formula  space group  system  theory  result
TiMoN2(10-10) surface  P-3m1, #164  9.7 Å film  LDA  surface formation energy 2.4 J/m^2
ordered AlSe0.5S0.5  P-3m1, #164  isolated sheet, 3 layers  PBE+D3(BJ)  energy of cleavage 0.3 J/m^2
TiBiFeRuO6  R3, #146  -  r2SCAN  maximum site-projected spin moment 3.863 μ_B
ordered Sr0.5Ca0.5SnO3  Fm-3m, #225  -  LDA  calculated bandgap energy 1.8 eV
trivanadium tetrasulfide(0001) surface  P6_3/m, #176  8.0 Å film  r2SCAN  density of states within about 0.2 eV of the Fermi energy 0.863 states/eV per atom
CdHg2SeTe2  P3m1, #156  point defect V_Cd^{×}, 24-atom cell  r2SCAN  average outward displacement of the defect's nearest neighbors -0.117 angstrom; maximum change in position of a host atom 0.291 angstrom
CsCl-type ruthenium monosilicide(110) surface  -  10.2 Å film  PBE  vacuum work function 4.9 eV
FeCoMnNi  P4mm  -  MEAM (force field)  volume 11 Å3/atom
ordered MnSb0.25As0.75  P-6m2, #187  -  PW91  total magnetic moment per atom 1.5 μB/atom
lithium gallate  P4_12_12, #92  -  LDA  electron band mass 0.40 m₀
MgLuLi2(110) surface  Fm-3m, #225  12.5 Å film  PBE  vacuum work function 3.3 eV
ordered Hg0.5Zn0.5Se0.5Te0.5  R3m, #160  -  Stillinger-Weber (force field)  C44 20.18 GPa; isotropic Poisson ratio (VRH) 0.328; longitudinal wave velocity of the polycrystalline aggregate 3.413 km s⁻¹; isotropic aggregate VS 1.726 km s⁻¹; θD from elastic constants 189.2 K